First-principles data

| Formula | Space group | Method | Hubbard-I f-to-conduction-band excitation energy [eV] |
|---|---|---|---|
| rhombohedral KPrS2 | R-3m, no. 166 | DFT-PBEsol | 4.6 |
| CsSmHgTe3 | Cmcm | DFT-PBEsol | 6.9 |
| HoHg3 | P63/mmc | DFT-PBEsol | 5.9 |
| alpha-PrIr2Si2 | - | DFT-PBEsol | 3.4 |